First-principles data

According to transition-state theory on r2SCAN+rVV10 (no better than guessing on published processes), the initial uptake of RuO4 after the inhibitor 1,3-dimethylimidazol-2-ylidene (100 Pa; a full layer wherever it stays) on bare TiN(100) versus amorphous Si3N4 with 4.3 NH2 and 4.3 NH per nm² (precursor at 10 Pa) (remark: this method missed its lab check on sticking probabilities; first steps on ideal surfaces, not a film's selectivity; one patch of a glass that a learned potential made; the limits are for a further step that takes 1 s or no time; the slab has a lower form; this approach missed its lab check on selectivity; uptake on TiN(100) is rough) has a lower limit of log10 of the uptake rate on TiN(100) over that on Si3N4 at 150 °C of 7.5, a lower limit of log10 of the uptake rate on TiN(100) over that on Si3N4 at 250 °C of 6.9, a lower limit of log10 of the uptake rate on TiN(100) over that on Si3N4 at 350 °C of 6.4, an upper bound on log10(r_TiN(100)/r_Si3N4) at 150 °C of 10.4, an upper bound on log10(r_TiN(100)/r_Si3N4) at 250 °C of 9.2 and an upper bound on log10(r_TiN(100)/r_Si3N4) at 350 °C of 8.4. According to LAK on r2SCAN geometries, an H atom (of a hydroxyl; nearest O at 1.030 and 1.47 Å; its O has Zn at 1.98 Å (which has 4 O), Zn at 1.99 Å (5 O), In at 2.13 Å (5 O)) at interstitial H (charge +1; as a hydroxyl; nearest metals Zn at 2.4 Å, Zn at 2.5 Å, Zn at 2.6 Å, Ga at 2.6 Å and In at 2.6 Å) in amorphous InGaZnO4 (cooled at 270 K/ps) (remark: such values missed their lab check, which had only other elements; a learned potential made the glass) has a ²H quadrupole coupling constant C_Q of 0.124 MHz and a ηQ of 0.10. According to detailed balance with unit sticking on r2SCAN+rVV10//rev-vdW-DF2, IrF3 on Ir(211) (remark: the same calculation in rev-vdW-DF2 missed its lab check on binding energies; some starts fell apart, so it may be short-lived) has a log10 of the desorption rate constant in s⁻¹ at 200 °C of -33.1, a log10 of the desorption rate constant in s⁻¹ at 300 °C of -24.2 and a log10 of the desorption rate constant in s⁻¹ at 400 °C of -18.0. According to r2SCAN + dilute-defect thermodynamics, Vac_Al in Al-Ti compound Al2Ti (Cmmm) (Al 2b site, a < b) (remark: not checked against measurements) has an effective defect formation energy in the stoichiometric compound at low temperature of 1.79 eV. According to PBEsol on HSE06 geometries, the As_Si–Vac_C center in 4H-SiC (4H polytype, charge 0, spin 1/2, on the hexagonal site of Si and the quasi-cubic site of C, about Cs symmetry, nucleus: Si with 4 C at 1.88 to 1.90 Å, 3.06 Å from the atom with the most spin, mean of 2 alike) (remark: the isotropic part lacks core polarization) has a Fermi-contact hyperfine coupling a for silicon-29 of -27.7 MHz and an A_dip(²⁹Si) (A∥ = A_iso + 2A_dip) of -2.83 MHz. According to RPBE, N at the Σ7 (321)[-111] symmetric tilt grain boundary in bcc Mo (one solute atom per 0.93 nm²) (remark: only its sign in r2SCAN was checked against measurements) has a Rice-Wang embrittlement energy per solute atom, signed negative for embrittlers and positive for cohesion enhancers, solute not redistributed after cleavage of -0.53 eV. According to r2SCAN+rVV10, Pt_3/α-Al2O3(0001) (clean surface) (lowest-energy 3D or upright configuration) has a min. d(Pt–Pt), intracluster of 2.44 Å, a minimum distance to surface O atoms of 2.08 Å, a total Bader charge of the cluster of -0.37 e, a sum of the Hirshfeld spin moments of the cluster atoms of 0.0 μ_B and an energy to detach the cluster from the support with its shape held frozen (positive if bound) of 3.77 eV. According to HSE06-D3(BJ)//r2SCAN+rVV10, the etch step (*O)3SiCl + H2O(g) → (*O)3Si(OH) + HCl(g) (H2O replacing Cl) on hydroxylated (101) face of α-cristobalite (SiO2) bearing 4.9 Q³ silanols per nm² (periodic slab with a lateral area of 1.63 nm²) (remark: r2SCAN+rVV10 missed its lab check on barriers; a higher saddle may lie on the way) has an activation barrier relative to the adsorbed reactants of 1.13 eV, a saddle-point energy relative to the separated-reactant asymptote of 0.40 eV and a reverse barrier height measured from the adsorbed product state of 0.96 eV. According to DFT-r2SCAN, a substitutional nitrogen impurity (N_O) in amorphous In-Ga-Zn-O of composition In:Ga:Zn = 10:1:1 (remark: a learned potential made the glass; not checked against measurements, and a related check on crystals missed; the sites that gave a value needn't be typical) has an O vacancy filling energy standard deviation across sites (½N2 as the source, initial charge 0, final charge -1, Fermi energy at the CBM) of 0.51 eV and an O vacancy filling energy standard deviation across sites (½N2 as the source, initial charge +2, final charge -1, Fermi energy at the CBM) of 0.67 eV. At the LAK level, Hf2Ni (I4/mcm) (r2SCAN structure) shows an areal ballistic conductance for transport normal to the (001) plane of 0.270 ×10¹⁵ S/m², an areal ballistic conductance for transport normal to the (100) plane of 0.209 ×10¹⁵ S/m², an areal ballistic conductance for transport normal to the (110) plane of 0.196 ×10¹⁵ S/m², an areal ballistic conductance for transport normal to the (101) plane of 0.252 ×10¹⁵ S/m² and an areal ballistic conductance for transport normal to the (111) plane of 0.240 ×10¹⁵ S/m². At the DFT-HSE06 level, a defect-free In-O bonding site near the interface of an a-SiO2 film on a-InGaZnO4 (model 2) (0.4 Å into the amorphous SiO2 from interface 1, total charge 0, reaction: In-O + H2O → In-OH + H-O) (remark: one path at one site in one model; the bonds that change differ from those named; an end point may not be fully relaxed; may include a change elsewhere in the stack; not checked against measurements) shows an ETS − E(site⁰) − E(H2O, gas) of 2.08 eV and an energy of the reaction-path end point relative to the neutral site and H2O at infinite separation of 1.89 eV. According to transition-state theory on optB88-vdW//r2SCAN+rVV10, the reaction HfCp2Me2 → Hf(C5H5)Me2* + C5H5* (HfCp2Me2 = bis(cyclopentadienyl)dimethylhafnium) on clean (001) surface of C54-TiSi2 (supercell area 1.57 nm², p_gas = 10 Pa) (remark: r2SCAN+rVV10 missed its lab check on sticking probabilities; a lower, reacted state exists; other bonds change too; the saddle may be that of another motion; the slab has a lower form) has an Arrhenius activation energy of the reaction from the adsorbed state at 250 °C of 0.32 eV, a base-10 logarithm of the unimolecular rate constant from the adsorbed state in s⁻¹ at 250 °C of 7.7, a log10(k_−1/s⁻¹) for the reverse step at 250 °C of -0.6 and a log10 of the forward turnover frequency in s⁻¹ at 250 °C, neglecting the reverse reaction of 4.1. At the harmonic transition-state theory on RPBE//rev-vdW-DF2 level, the reaction SiFI* → SiI* + F* on Si-terminated NbSi2(10-12) (remark: the surface itself rearranges) shows a log10 of the forward rate coefficient in s⁻¹ at 200 °C of 7.6, a log10 of the forward rate coefficient in s⁻¹ at 300 °C of 8.4 and a log10 of the forward rate coefficient in s⁻¹ at 400 °C of 9.0. At the r2SCAN + a Boltzmann size-effect model level, T1-Mo5Si3 (single-crystalline, (111) top surface, in-plane current with I ⟂ [10-1], specularity parameter p = 0 at all surfaces) (remark: not checked against measurements; its bulk resistivity comes from a calculation that missed its lab check) shows a film resistivity ρ at t = 5 nm, T = 295 K of 55.3 μΩ·cm, a film resistivity ρ at t = 10 nm, T = 295 K of 47.7 μΩ·cm and a film resistivity ρ at t = 20 nm, T = 295 K of 44.0 μΩ·cm. At the r2SCAN+rVV10 level, a short-circuited WN(0001)/HfO2(001)/WN(0001) capacitor with a polar Pca2_1 film and W-terminated electrodes (8 cation layers thick, NiAs-type WN strained to match the film, single domain with abrupt interfaces, polarization relative to cubic fluorite, layers numbered along the polarization direction) (remark: not checked against measurements; the electrode is strained by up to 6.7%) shows a DOS at the Fermi level in cation layer 7 of 0.0054 per eV per cation and a DOS at the Fermi level in cation layer 8 of 0.13 per eV per cation. According to RPBE//rev-vdW-DF2, the splitting of the BO adsorbate into boron and oxygen adatoms on the silicon-terminated (011) face of PtSi (unit-cell edges b < a < c) (remark: not checked against measurements; the surface itself rearranges) has a surface reaction energy ΔE, each adsorbate in its own cell of 1.58 eV. At the DFT (LDA) level, a parallel bilayer of GaS in AbbA BccB stacking (sites lettered from the bottom, anions in capitals, in an applied vertical field D/ε0, positive upward, atoms held fixed, steps are vacuum above minus below, without the applied field's own drop) (remark: not checked against measurements) shows an electrostatic potential jump at a displacement field of -2 V/nm of -2547.1 mV, an electrostatic potential jump at a displacement field of -1 V/nm of -1285.2 mV, an electrostatic potential jump at a displacement field of -0.4 V/nm of -528.2 mV, an electrostatic potential jump at a displacement field of 0 V/nm of -23.5 mV, an electrostatic potential jump at a displacement field of 0.4 V/nm of 481.2 mV and an electrostatic potential jump at a displacement field of 1 V/nm of 1238.3 mV. At the DFT-HSE06 level, W_Zr in m-ZrO2 (N↑ − N↓ equivalent to 2 μB at q = 0 and 3 μB at q = -1) shows an acceptor level (-1/0) above Ev of 4.82 eV and an acceptor level (-1/0) below Ec of 0.47 eV. According to DFT-HSE06, V_O near the a-Al2O3/a-InGaZnO4 interface (at a depth of 5.1 Å in amorphous InGaZnO4 from interface 1, with 2 Ga and 2 Zn nearest neighbors) (remark: one site in one model) has a net magnetic moment (spin only) in charge state 0 of 0.00 μ_B and a shortest distance between neighbouring atoms across the vacancy, Ga-Zn, charge state 0 of 2.40 Å. According to HSE06 on r2SCAN geometries, a Ga atom (bonded to 4 O and 1 H; to 4 O without the defect; 2.12 Å from the defect) at interstitial H (charge -1; as H on metal; nearest metals Ga at 1.6 Å, Ga at 2.1 Å, Zn at 2.9 Å, Ga at 3.2 Å and Ga at 3.2 Å) in a-In–Ga–Zn–O with cation ratio In:Ga:Zn = 2:1:2 (remark: such values missed their lab check; a learned potential made the glass; usually not the lowest form at this charge) has a gallium-71 quadrupolar coupling C_Q of -16.3 MHz. At the DFT-HSE06 level, oxygen interstitial (O_i) in a-In-Ga-Zn-O with In:Ga:Zn = 2:3:1 (at a site where it rests at charge 0 as a peroxide ion, with O bonded to In at 2.13 Å, In at 2.19 Å, and O bonded to Ga at 2.00 Å, Zn at 2.01 Å, Fermi level at the conduction band minimum, against ½O2) (remark: a learned potential made the glass; not checked against measurements, and a related check on crystals missed; a single hole may be bound too weakly; one site in one model) shows a formation energy in charge state -1 of 0.92 eV. According to r2SCAN ΔSCF on r2SCAN+rVV10 geometries, a surface Cu atom (bonded to 2 H and 9 Cu; 0.1 Å above the adsorbate-free surface's top heavy atom) beside the adsorbed product of the step H2 → H* + H* (H2 dissociates at a bond to H) on bare (111)-oriented copper surface (adsorbate coverage of 1.14 per nm²) (remark: the product may have lower forms) has an EB(Cu 2p3/2) (EF = 0, calibrated to one experimental line) of 932.86 eV, a Cu 2p3/2 chemical shift referenced to the substrate's own Cu 2p3/2 line of 0.06 eV, an initial-state part of BE(Cu 2p3/2) − BE(substrate Cu 2p3/2) of 0.08 eV and a screening component of the substrate-referenced copper 2p3/2 binding-energy shift of -0.02 eV. According to scalar-relativistic Hartree-Fock, the isolated neutral N–Sn diatomic system (lowest-lying state found, measured from the free-atom dissociation limit) (remark: not checked against measurements) has an interaction energy ΔE_int at 1.6 Å of 2.562 eV and an interaction energy ΔE_int at 1.8 Å of 0.542 eV. According to r2SCAN+rVV10, the reaction MoF6 → MoF6* (between the inhibitors) at a full inhibitor layer of aniline (bound by aniline → C6H6N* + ½ H2; 4.5 per nm²), less one molecule per cell, on bare TiN(100) (1.78 nm² cell) (remark: not checked against measurements; the adsorbed precursor is ionized, so this holds only at about one per cell; the top may be a constrained point on the way into the layer) has an activation energy from the adsorbed state of 0.02 eV. At the DFT-r2SCAN level, an O atom (bonded to 3 In and 1 Ga; 3.16 Å from the defect) at interstitial H (charge -1; as H on metal; nearest metals In at 1.9 Å, Ga at 2.4 Å, In at 2.6 Å, Ga at 2.9 Å and In at 3.0 Å) in amorphous oxide of In and Ga in the atomic ratio 2:1 (remark: such values missed their lab check; a learned potential made the glass; usually not the lowest form at this charge) shows a ¹⁷O quadrupolar coupling constant C_Q of -3.84 MHz and a ηQ of 0.80. At the DFT-HSE06 level, Ge on In's site next to N on O's site in bixbyite In2O3 (Ia-3) (charge +3, spin 1/2, on the In site with 6 O at a mean 2.19 Å, about C1 symmetry, nucleus: In with 6 O at 2.11 to 2.30 Å, 3.21 Å from the atom with the most spin) (remark: the isotropic part lacks core polarization) shows a Fermi contact hyperfine parameter a of ¹¹⁵In of 64.4 MHz and an anisotropic ¹¹⁵In hyperfine interaction constant b (A∥ = a + 2b) of 7.06 MHz. At the DFT-HSE06 level, polar orthorhombic (Pca21) ZrO2 with Sr on 3.12% of the cation sites and compensating vacancies on 1.56% of the O sites (stress-free, one quasi-random Zr31SrO63 cell, single domain, axis 1 the long one and 3 along the polarization as counted from fluorite) (remark: not checked against measurements) shows a stress-form piezoelectric constant (e33) of -1.31 C/m2, a stress-form piezoelectric constant (e31) of -1.83 C/m2, a stress-form piezoelectric constant (e32) of -1.84 C/m2, a stress-form piezoelectric constant (e15) of -0.33 C/m2 and a stress-form piezoelectric constant (e24) of 0.56 C/m2. According to DD-RSH-CAM, Mg on Hf's site in HfO2 (Pca21) (remark: a charge may not be stable) has a double donor level (+1/+2) above Ev of 0.46 eV, a double donor level (+1/+2) below Ec of 6.65 eV, a donor level (0/+1) above Ev of 1.60 eV, a donor level (0/+1) below Ec of 5.50 eV, a transition level (-2/0) above Ev of 2.13 eV and a transition level (-2/0) below Ec of 4.97 eV. At the DFT-r2SCAN level, the Σ3 (11-1)/(-1-15)[1-10] asymmetric tilt grain boundary in rock-salt TiC (remark: not checked against measurements) shows a grain-boundary energy γGB of 2.398 J/m² and an area-normalised excess volume of 0.23 Å. At the r2SCAN+rVV10 level, the reaction Si-N + NH3 → Si-NH2 + H-N of one molecule with one Si-N bond in non-crystalline Si2N2O (at one 1.69 Å bond picked as typical, with the attacked Si bonded to 1 O and 3 N, and the leaving N to 3 Si at angles of 90° and 156° to the bond, in the product) (remark: a learned potential made the glass; other bonds change too; the attacked bond doesn't fully break) shows a Bader charge on the attacked Si atom of 3.13 e, a Bader charge on the leaving N atom of -2.07 e, a QTAIM charge of the molecule's N atom of -1.64 e and a Bader charge on the transferred H atom of 0.48 e. At the DFT-r2SCAN level, the coherent twin boundary on (111) in ZnSe (F-43m) (a rotation twin, under 3% compressive strain along the plane's normal, counting the work against that constant stress) shows a dilatation normal to the fault plane of 0.017 Å and a fault-induced potential step ΔV (electron potential energy), crossing towards the cation face of 0.008 eV. According to ωB97X-D3(BJ), the transition state of the gas-phase reaction Si(CH3)3(NHSi(CH3)3) + SiF(OH)(OSiH3)2 → Si(CH3)3(OSiF(OSiH3)2) + Si(CH3)3(NH2) (singlet path; second reactant: a molecular model of a silanol beside a fluoride; surface modeled: silica) has an absolute value of the imaginary frequency of 147 cm-1 and a Hirshfeld charge of the first reactant fragment of 0.38 e.